{"compound": "Mg2Ga", "space_group": "R32", "system": "(10-10)-oriented surface, 4.6 Å thick layer", "method": "HSE12", "calculated band gap [eV]": 0.00}